DFT results

When the (101) surface of BaPt(CN)4 [P4/mcc, tetragonal] is calculated with r2SCAN+rVV10, the ionization potential is 6.43 eV.
We ran r2SCAN on the (110) surface of Mn2TiO6 [P4_2/mnm, tetragonal] and found that its γ_surf is 1.02 J m⁻².
We ran r2SCAN on γ-SmB3O6 (remark: 4f moments left out) and found that its magnetic moment is 0.00 μB per atom.
We ran r2SCAN on HfZrRu2Te2 [P-4m2, tetragonal] and found that its shear modulus G is 67 GPa and its elastic modulus (E) is 175 GPa.